[r²SCAN] Pd2Bi2Sb (space group R3m): energy of formation = -0.2 eV/atom
[r²SCAN] NdTbO3 (space group #156): energy of formation = -3.7 eV/atom
[r²SCAN] Li2SiF6 (space group P321): energy of formation = -3.4 eV/atom; vs lab value: formation enthalpy -704.4 kcal/mol (298 K)
[LAK] MgBe2P2 (space group #164): energy of formation = -0.5 eV/atom
[r²SCAN] Li2InSn4 (space group P4/mbm): energy of formation = -0.2 eV/atom
[r²SCAN] Na2AgSn (space group #160): energy of formation = -0.2 eV/atom
[r²SCAN+rVV10] europium ditelluride (space group #140): energy of formation = -1.3 eV/atom
[r²SCAN] tetragonal SmOF (space group P4/nmm): energy of formation = -4.1 eV/atom
[r²SCAN] Nb2MoSn (space group #131): energy of formation = -0.2 eV/atom
[r²SCAN] BaSiB2O6 (space group #1): energy of formation = -2.9 eV/atom
[r²SCAN] ThNi2B6 (space group #71): energy of formation = -0.4 eV/atom
[r²SCAN+rVV10] InNb6Te8 (space group #147): energy of formation = -0.5 eV/atom